* tetragonal MnAu4Sn (space group P4/mmm): r²SCAN d_NN(Au–Au) 2.72 angstrom, nearest-neighbour Mn–Au distance 2.77 angstrom, nearest-neighbour Au–Sn distance 2.93 angstrom
* YScRuAg (space group P4mm): r²SCAN nearest-neighbour Sc–Ru distance 2.77 angstrom, nearest-neighbour Y–Ru distance 2.94 angstrom, nearest-neighbour Sc–Ag distance 2.97 angstrom
* Ba3Hf2S7 (space group I4/mmm): r2SCAN+rVV10 nearest-neighbour Hf–S distance 2.48 angstrom, nearest-neighbour Ba–S distance 3.09 angstrom
* monoclinic Cs2SiB4S9 (space group C2): r2SCAN+rVV10 nearest-neighbour B–S distance 1.79 angstrom, nearest-neighbour Si–S distance 2.13 angstrom, nearest-neighbour Cs–S distance 3.48 angstrom
* Sr2Mg12Ag7 (space group P-6): r²SCAN nearest-neighbour Mg–Ag distance 2.69 angstrom, nearest-neighbour Sr–Ag distance 3.45 angstrom
* TlPuVO6 (space group C2): r2SCAN+U nearest-neighbour V–O distance 1.70 angstrom, nearest-neighbour Pu–O distance 1.76 angstrom, nearest-neighbour Tl–O distance 2.78 angstrom
* Cd2SiF8 (space group C2/m): r²SCAN nearest-neighbour Si–F distance 1.68 angstrom, nearest-neighbour Cd–F distance 2.23 angstrom
* orthorhombic Sr8InGa2 (space group Imm2): r²SCAN nearest-neighbour Sr–Ga distance 3.28 angstrom, nearest-neighbour Sr–In distance 3.31 angstrom
* Zr6In5Al (space group Immm): r²SCAN nearest-neighbour Zr–Al distance 3.04 angstrom, nearest-neighbour Zr–In distance 3.05 angstrom, d_NN(In–In) 3.09 angstrom
* Tl2NpBr2Cl4 (space group C2/m): r2SCAN+U nearest-neighbour Np–Cl distance 2.61 angstrom, nearest-neighbour Np–Br distance 2.77 angstrom, nearest-neighbour Tl–Cl distance 3.30 angstrom
* monoclinic BaSiAs2 (space group C2/c): r2SCAN+rVV10 nearest-neighbour Si–As distance 2.35 angstrom, nearest-neighbour Ba–As distance 3.21 angstrom
* orthorhombic Y6Ir2Ge (space group Immm): r²SCAN d_NN(Ir–Ir) 2.59 angstrom, nearest-neighbour Y–Ir distance 2.73 angstrom, nearest-neighbour Y–Ge distance 3.09 angstrom
* monoclinic Y2NiMnO6 (space group C2/m): r2SCAN+U nearest-neighbour Mn–O distance 1.89 angstrom, nearest-neighbour Ni–O distance 2.00 angstrom, nearest-neighbour Y–O distance 2.22 angstrom
* tetragonal CaAl3Si (space group I4mm): r²SCAN nearest-neighbour Al–Si distance 2.49 angstrom, nearest-neighbour Ca–Si distance 3.29 angstrom
* In3TiBr6 (space group P21/c): r2SCAN+U+rVV10 nearest-neighbour Ti–Br distance 2.57 angstrom, nearest-neighbour In–Br distance 3.14 angstrom
* hexagonal Ti6BP2 (space group P-62m): r²SCAN nearest-neighbour Ti–B distance 2.31 angstrom, nearest-neighbour Ti–P distance 2.55 angstrom
* monoclinic SrAgIn11 (space group C2/m): r²SCAN nearest-neighbour Ag–In distance 3.00 angstrom, d_NN(In–In) 3.01 angstrom, nearest-neighbour Sr–In distance 3.67 angstrom
* tetragonal BaRuIrAs2 (space group I-4m2): r²SCAN nearest-neighbour Ir–As distance 2.43 angstrom, nearest-neighbour Ru–As distance 2.43 angstrom, nearest-neighbour Ba–As distance 3.47 angstrom
* tetragonal Li2PdAuCd4 (space group P4/mmm): r²SCAN nearest-neighbour Li–Cd distance 2.81 angstrom, nearest-neighbour Pd–Cd distance 2.81 angstrom, nearest-neighbour Au–Cd distance 2.87 angstrom
* tetragonal Ti2Mn2Fe2GeSi (space group P-4m2): r²SCAN nearest-neighbour Mn–Si distance 2.56 angstrom, nearest-neighbour Ti–Fe distance 2.56 angstrom, nearest-neighbour Ti–Mn distance 2.56 angstrom, nearest-neighbour Fe–Ge distance 2.61 angstrom
* orthorhombic BaSrPdF6 (space group Aea2): r²SCAN nearest-neighbour Pd–F distance 1.98 angstrom, nearest-neighbour Sr–F distance 2.52 angstrom, nearest-neighbour Ba–F distance 2.61 angstrom
* hexagonal LaMnNi3Al (space group P-6m2): r²SCAN nearest-neighbour Ni–Al distance 2.46 angstrom, nearest-neighbour Mn–Ni distance 2.47 angstrom, nearest-neighbour La–Al distance 3.06 angstrom
* monoclinic Sr2Pd6InSi (space group C2/m): r²SCAN nearest-neighbour Pd–Si distance 2.35 angstrom, nearest-neighbour Pd–In distance 2.68 angstrom, nearest-neighbour Sr–Pd distance 3.17 angstrom
* hexagonal Ba5Sb3Cl (space group P63/mcm): r2SCAN+rVV10 nearest-neighbour Ba–Cl distance 3.24 angstrom, nearest-neighbour Ba–Sb distance 3.47 angstrom
* monoclinic La3Rh2Al4 (space group C2/m): r²SCAN nearest-neighbour Rh–Al distance 2.47 angstrom, nearest-neighbour La–Rh distance 3.04 angstrom, nearest-neighbour La–Al distance 3.26 angstrom
* monoclinic Rb2N2Te (space group C2/c): r2SCAN+rVV10 d_NN(N–N) 1.10 angstrom, nearest-neighbour Rb–N distance 3.13 angstrom, nearest-neighbour Rb–Te distance 3.68 angstrom
* tetragonal CrCo2ZnN (space group P4/mmm): r²SCAN nearest-neighbour Co–N distance 1.88 angstrom, nearest-neighbour Cr–N distance 1.89 angstrom, nearest-neighbour Cr–Zn distance 2.66 angstrom
* monoclinic Rb2NaNpCl6 (space group P21/c): r2SCAN+U nearest-neighbour Np–Cl distance 2.74 angstrom, nearest-neighbour Na–Cl distance 2.77 angstrom, nearest-neighbour Rb–Cl distance 3.32 angstrom
* monoclinic Na3Pm2BiSe6 (space group C2/m): r2SCAN+rVV10 nearest-neighbour Bi–Se distance 2.94 angstrom, nearest-neighbour Pm–Se distance 2.94 angstrom, nearest-neighbour Na–Se distance 3.00 angstrom
* orthorhombic Ba2HfSeS3 (space group Immm): r2SCAN+rVV10 nearest-neighbour Hf–S distance 2.46 angstrom, nearest-neighbour Hf–Se distance 2.56 angstrom, nearest-neighbour Ba–S distance 3.05 angstrom
* Y5NiRh4 (space group P4/mmm): r²SCAN nearest-neighbour Y–Ni distance 2.93 angstrom, nearest-neighbour Y–Rh distance 2.95 angstrom
* orthorhombic Y2O2(CO3) (space group Ama2): r²SCAN nearest-neighbour C–O distance 1.27 angstrom, nearest-neighbour Y–O distance 2.28 angstrom